First-principles data

Y3ScIn4 [P4/mmm]
functional: rMS-RPBEl
computed bandgap: 0.00 eV

Cr4GaW [F-43m], Cu_Cr defect, 1 in 16
functional: rev-vdW-DF2
remark: doubtful: it includes the strain energy of another functional's geometry
substitution energy E_sub: 1.18 eV

BIr6Sc2(111) [Fm-3m], 9.2 Å film
functional: HSE06
work function φ: 5.21 eV

ClCsF6 [R-3m], S_Cl defect, 1 in 4
functional: PBEsol
total spin moment per cell: 1 μB
maximum local spin moment: 0.099 μB

rutile vanadium dioxide(101) [P42/mnm], 9.5 Å film
functional: HSE06
maximum local spin moment: 1.296 μB

LaNRhSi(100) [P4/nmm], 7.9 Å film
functional: HSE06
work function φ: 3.17 eV

CuRhSe4(100) [P2/m], 4.8 Å film
functional: r2SCAN+SOC
near-Fermi-level density of states (DOS, window half-width ≈ 0.2 eV): 0.761 states/eV per atom

AlAs4B3(11-20) [R3m], 7.0 Å film
functional: SG4
electron affinity χ: 4.52 eV